Computed values

PET-OMat-S (machine-learned potential) gives Ni2AlGe [P4/mmm] (remark: doubtful: the cell and its end members may not have kept one structure) a mixing energy relative to NiAl and NiGe in the Pm-3m structure of -2.942 meV atom⁻¹.